Computed values

Formula, Symmetry, Method, Result
PdPt2Cu9, P4/mmm, r2SCAN, interband ε2 (0.5 eV) 12; interband ε2 (0.75 eV) 13; interband ε2 (1 eV) 26; interband ε2 (1.25 eV) 29; interband ε2 (1.5 eV) 24; interband ε2 (2 eV) 17
Sc2HfPt3, Immm, r2SCAN, interband ε2 (0.5 eV) 45; interband ε2 (0.75 eV) 36; interband ε2 (1 eV) 31; interband ε2 (1.25 eV) 22; interband ε2 (1.5 eV) 22; interband ε2 (2 eV) 20
ScIr2Al, Fm-3m, r2SCAN, interband ε2 (3 eV) 7.8; interband ε2 (5 eV) 19
Ca2YMgS4, P2/m, r2SCAN, interband ε2 (3 eV) 0.31; interband ε2 (5 eV) 5.1
YScAu, Pnma, r2SCAN, interband ε2 (0.5 eV) 37; interband ε2 (0.75 eV) 27; interband ε2 (1 eV) 27; interband ε2 (1.25 eV) 25; interband ε2 (1.5 eV) 25; interband ε2 (2 eV) 15
YPdSn2, P4/nmm, r2SCAN, interband ε2 (0.5 eV) 12; interband ε2 (0.75 eV) 13; interband ε2 (1 eV) 22; interband ε2 (1.25 eV) 19; interband ε2 (1.5 eV) 19; interband ε2 (2 eV) 19
CoSn-type NiIn, -, r2SCAN, interband ε2 (0.5 eV) 32; interband ε2 (0.75 eV) 36; interband ε2 (1 eV) 39; interband ε2 (1.25 eV) 29; interband ε2 (1.5 eV) 21; interband ε2 (2 eV) 15
In2Se, P-3m1, r2SCAN+rVV10, interband ε2 (3 eV) 15; interband ε2 (5 eV) 4.4
Zr6FePd2, P-62m, r2SCAN, interband ε2 (0.5 eV) 141; interband ε2 (0.75 eV) 78; interband ε2 (1 eV) 44; interband ε2 (1.25 eV) 37; interband ε2 (1.5 eV) 29; interband ε2 (2 eV) 22
Ca2Pt4AuGe3, P-4m2, r2SCAN, interband ε2 (0.5 eV) 74; interband ε2 (0.75 eV) 44; interband ε2 (1 eV) 23; interband ε2 (1.25 eV) 22; interband ε2 (1.5 eV) 21; interband ε2 (2 eV) 14
Ni5Ga2Al, I4/mmm, r2SCAN, interband ε2 (0.5 eV) 58; interband ε2 (0.75 eV) 37; interband ε2 (1 eV) 49; interband ε2 (1.25 eV) 35; interband ε2 (1.5 eV) 26; interband ε2 (2 eV) 15
Ni2In-type MnPtGa, -, r2SCAN, interband ε2 (3 eV) 9.8; interband ε2 (5 eV) 7.5
Hf3Mn2Cu, P4/mmm, r2SCAN, interband ε2 (0.5 eV) 70; interband ε2 (0.75 eV) 42; interband ε2 (1 eV) 26; interband ε2 (1.25 eV) 17; interband ε2 (1.5 eV) 14; interband ε2 (2 eV) 11
MgVRh, I4/mmm, r2SCAN, interband ε2 (0.5 eV) 30; interband ε2 (0.75 eV) 34; interband ε2 (1 eV) 41; interband ε2 (1.25 eV) 47; interband ε2 (1.5 eV) 44; interband ε2 (2 eV) 31
BaMo6Te8, R-3, r2SCAN+rVV10, interband ε2 (3 eV) 16; interband ε2 (5 eV) 9.8
Sr3Mg2Au4, C2/m, r2SCAN, interband ε2 (3 eV) 3.7; interband ε2 (5 eV) 4.2
Cs2ScTe3, Cmcm, r2SCAN+rVV10, interband ε2 (0.5 eV) 0.00; interband ε2 (0.75 eV) 0.00; interband ε2 (1 eV) 0.09; interband ε2 (1.25 eV) 0.28; interband ε2 (1.5 eV) 0.37; interband ε2 (2 eV) 0.75
Fr2NaI, P4/mmm, r2SCAN+rVV10, interband ε2 (3 eV) 0.39; interband ε2 (5 eV) 1.2
Sc5Ge3S, P6_3/mcm, r2SCAN, interband ε2 (0.5 eV) 35; interband ε2 (0.75 eV) 30; interband ε2 (1 eV) 28; interband ε2 (1.25 eV) 18; interband ε2 (1.5 eV) 16; interband ε2 (2 eV) 19
La5ScZn6, Immm, r2SCAN, interband ε2 (3 eV) 9.0; interband ε2 (5 eV) 6.7
Mg2Ni3In3, P6_3/mcm, r2SCAN, interband ε2 (0.5 eV) 69; interband ε2 (0.75 eV) 44; interband ε2 (1 eV) 38; interband ε2 (1.25 eV) 41; interband ε2 (1.5 eV) 45; interband ε2 (2 eV) 20
MoNi4Pt3, I4/mmm, r2SCAN, interband ε2 (0.5 eV) 132; interband ε2 (0.75 eV) 108; interband ε2 (1 eV) 78; interband ε2 (1.25 eV) 62; interband ε2 (1.5 eV) 47; interband ε2 (2 eV) 32
LaMgPtZn2, Imm2, r2SCAN, interband ε2 (0.5 eV) 69; interband ε2 (0.75 eV) 60; interband ε2 (1 eV) 42; interband ε2 (1.25 eV) 28; interband ε2 (1.5 eV) 22; interband ε2 (2 eV) 13
LaRu4P3, P4/mmm, r2SCAN, interband ε2 (0.5 eV) 47; interband ε2 (0.75 eV) 50; interband ε2 (1 eV) 34; interband ε2 (1.25 eV) 21; interband ε2 (1.5 eV) 17; interband ε2 (2 eV) 13
La2Pd2Si, C2/c, r2SCAN, interband ε2 (0.5 eV) 44; interband ε2 (0.75 eV) 42; interband ε2 (1 eV) 43; interband ε2 (1.25 eV) 32; interband ε2 (1.5 eV) 28; interband ε2 (2 eV) 20
Sc2RhAu6, C2/m, r2SCAN, interband ε2 (0.5 eV) 67; interband ε2 (0.75 eV) 43; interband ε2 (1 eV) 31; interband ε2 (1.25 eV) 25; interband ε2 (1.5 eV) 21; interband ε2 (2 eV) 22
Sr2ScO4, I4/mmm, r2SCAN, interband ε2 (3 eV) 0.02; interband ε2 (5 eV) 0.01
Hf2Ni3IrSi4, P-4m2, r2SCAN, interband ε2 (3 eV) 16; interband ε2 (5 eV) 8.8
Ti10Sb7, P-31m, r2SCAN, interband ε2 (0.5 eV) 69; interband ε2 (0.75 eV) 53; interband ε2 (1 eV) 41; interband ε2 (1.25 eV) 31; interband ε2 (1.5 eV) 22; interband ε2 (2 eV) 15
La2PdSn, Amm2, r2SCAN, interband ε2 (3 eV) 10; interband ε2 (5 eV) 8.5
ordered YAs0.75P0.25, Cmmm, r2SCAN, interband ε2 (3 eV) 9.2; interband ε2 (5 eV) 9.1
CuAg4Ga4, I4/mmm, r2SCAN, interband ε2 (3 eV) 11; interband ε2 (5 eV) 3.2